formula & symmetry & method & result \\
\hline
VNb$_2$Sr$_3$O$_9$ & P$\bar{3}$m1, No. 164 & r2SCAN+U & hole eff. mass (ab plane) 1.3 m_e; m$_h$* along c 24 m_e \\
DyPm$_2$Li$_3$Se$_6$ & C2/m, No. 12 & r²SCAN & hole effective mass perpendicular to the ab plane 0.34 m_e; hole eff. mass (b direction) 1.9 m_e; hole mass along the a-axis 1.9 m_e \\
Ag2HF3 & P-1 & r²SCAN & hole effective mass m$_h$* at 16° from [010] 4.1 m_e; valence-band hole effective mass at an angle of 21° to the reciprocal axis a* 5.8 m_e; hole effective mass m$_h$* at 3° from the (001) normal 47 m_e \\
TiMnMg$_2$N$_4$ & P2/m, No. 10 & r²SCAN & hole eff. mass (3° from a) 0.44 m_e; hole eff. mass (b direction) 0.80 m_e; hole effective mass m$_h$* at 3° from the (001) normal 2.2 m_e \\
Pb$_2$Fr$_2$Ge$_2$O$_7$ & P$\bar{3}$m1, No. 164 & r²SCAN & hole eff. mass (ab plane) 3.6 m_e; m$_h$* along c 46 m_e \\
UCu$_2$Tl$_2$Se$_4$ & C2/m, No. 12 & r2SCAN+rVV10 & hole eff. mass (b direction) 0.45 m_e; m$_h$* along c 5.6 m_e \\
C$_2$H$_6$ONCl & P2$_1$/m, No. 11 & r2SCAN+rVV10 & hole eff. mass (b direction) 2.1 m_e; hole effective mass along a direction 18° from [10$\bar{1}$] 6.1 m_e; hole effective mass along a direction 14° from [101] 16 m_e \\
VMnP$_2$O$_7$ & C2, No. 5 & r2SCAN+U & hole effective mass m$_h$* at 12° from the (001) normal 13 m_e; hole eff. mass (b direction) 19 m_e; hole eff. mass (12° from a) 31 m_e \\
CrBi$_{14}$O$_{24}$ & P1, No. 1 & r²SCAN & hole effective mass m$_h$* at 8° from [010] 5.3 m_e; hole eff. mass (10° from a) 6.5 m_e; hole effective mass m$_h$* at 8° from the (001) normal 8.4 m_e \\
IrLaSbO$_6$ & P312, No. 149 & r²SCAN & hole eff. mass (ab plane) 2.9 m_e; m$_h$* along c 4.2 m_e \\
In$_3$KO$_2$F$_6$ & P$\bar{3}$m1, No. 164 & r²SCAN & hole eff. mass (ab plane) 4.8 m_e \\
CrGa$_2$SbO$_8$ & Cmmm, No. 65 & r2SCAN+U & hole eff. mass (b direction) 1.6 m_e; hole mass along the a-axis 2.0 m_e; m$_h$* along c 2.1 m_e \\
tristrontium tungstate & C2/m, No. 12 & r²SCAN & hole effective mass m$_h$* at 3° from the (001) normal 2.5 m_e; hole eff. mass (3° from a) 2.9 m_e; hole eff. mass (b direction) 3.9 m_e \\
C22H18Cl2N2Pd & P-1 & r2SCAN+rVV10 & hole effective mass m$_h$* at 21° from [010] 20 m_e; m$_h$* along [01$\bar{1}$] 35 m_e \\
YBaBS$_4$ & P2$_1$/m, No. 11 & r²SCAN & hole eff. mass (b direction) 0.36 m_e; hole effective mass along a direction 12° from [101] 3.0 m_e; hole effective mass along a direction 7° from [10$\bar{1}$] 5.3 m_e \\
rhombohedral chromium(III) chloride & - & r2SCAN+U+rVV10 & hole eff. mass (ab plane) 2.6 m_e; m$_h$* along c 7.9 m_e \\